PBEsol+DMFT run on cubic VIrAl2(110) (space group Fm-3m, #225), 4.3 Å thick finished: largest long-lived d-shell local moment in the paramagnetic state = 1.519 μB, largest unscreened (instantaneous) d-shell local moment = 2.366 μB, mass enhancement factor = 2.059
PBEsol+DMFT run on tetragonal MoCoGa(110) (space group I4mm, #107), 13.7 Å thick finished: largest long-lived d-shell local moment in the paramagnetic state = 0.430 μB, largest unscreened (instantaneous) d-shell local moment = 1.823 μB, mass enhancement factor = 1.521
PBEsol+DMFT run on tetragonal CaMnFeGe2 (space group I-4m2, #119), neutral germanium on the iron site (Ge_Fe), supercell of 25 atoms finished: largest long-lived d-shell local moment in the paramagnetic state = 3.022 μB, largest unscreened (instantaneous) d-shell local moment = 3.295 μB
PBEsol+DMFT run on tetragonal Mn2Fe2Co3(001) (space group I4/mmm, #139), 9.9 Å thick finished: largest long-lived d-shell local moment in the paramagnetic state = 3.902 μB, largest unscreened (instantaneous) d-shell local moment = 3.992 μB
PBEsol+DMFT run on CuMn2Se4 (space group I41/amd), Co substituting for Mn, 1 in 8 finished: largest long-lived d-shell local moment in the paramagnetic state = 3.718 μB, largest unscreened (instantaneous) d-shell local moment = 3.873 μB
PBEsol+DMFT run on hexagonal SrPd3Au2 (space group P6/mmm, #191), neutral strontium vacancy (V_Sr), supercell of 36 atoms finished: largest long-lived d-shell local moment in the paramagnetic state = 0.048 μB, largest unscreened (instantaneous) d-shell local moment = 0.594 μB
PBEsol+DMFT run on monoclinic Ba2Mn2As2O (space group C2/m, #12), fluorine on the oxygen site (F_O), 1 in every 4 substituted finished: largest long-lived d-shell local moment in the paramagnetic state = 4.687 μB, largest unscreened (instantaneous) d-shell local moment = 4.723 μB
PBEsol+DMFT run on hcp Ni finished: largest long-lived d-shell local moment in the paramagnetic state = 0.328 μB, largest unscreened (instantaneous) d-shell local moment = 1.040 μB, mass enhancement factor = 2.269
PBEsol+DMFT run on Ti8NiIrCo2 (space group I4/mmm) finished: largest long-lived d-shell local moment in the paramagnetic state = 0.285 μB, largest unscreened (instantaneous) d-shell local moment = 1.647 μB, mass enhancement factor = 1.310
PBEsol+DMFT run on MgIr2Sn2, thin film exposing the (10-10) face, slab thickness of about 12 Å, indexed in the ordered cell, Ir atoms nearest the surface replaced with Ru finished: largest long-lived d-shell local moment in the paramagnetic state = 0.287 μB, largest unscreened (instantaneous) d-shell local moment = 1.456 μB, mass enhancement factor = 1.181
PBEsol+DMFT run on CrRh2Se4 (space group P-1), neutral Rh vacancy, 28-atom cell finished: largest long-lived d-shell local moment in the paramagnetic state = 3.486 μB, largest unscreened (instantaneous) d-shell local moment = 3.689 μB
PBEsol+DMFT run on tetragonal LaMn2BSi2 (space group P4/mmm, #123), carbon on the boron site (C_B), 1 in every 4 substituted finished: largest long-lived d-shell local moment in the paramagnetic state = 0.860 μB, largest unscreened (instantaneous) d-shell local moment = 2.056 μB